Calculated properties

PBEsol predicts that a neutral Cu vacancy in tetragonal Ti2CuAl in No. 123 (32-atom cell) has an average nearest-neighbor outward relaxation at the defect site of -0.021 Å and a max. displacement of host atoms of 0.068 Å.
LDA gives a neutral S vacancy (next to 4 Zn) in MgZn2S3 in P3m1 (under +1% of biaxial strain in the (0001) plane ({111} on the underlying cubic axes), 24-atom cell) an average nearest-neighbor outward relaxation at the defect site of -0.196 Å and a max. displacement of host atoms of 0.643 Å.
PBEsol gives a neutral Y vacancy in tetragonal YNi2Si2 in No. 139 (25-atom cell) an average nearest-neighbor outward relaxation at the defect site of -0.005 Å and a max. displacement of host atoms of 0.041 Å.
LDA predicts that a neutral Si vacancy in tetragonal Si2GeSn in No. 115 (under +2.4% of biaxial strain in the (001) plane, 32-atom cell) has an average nearest-neighbor outward relaxation at the defect site of -0.225 Å and a max. displacement of host atoms of 0.363 Å.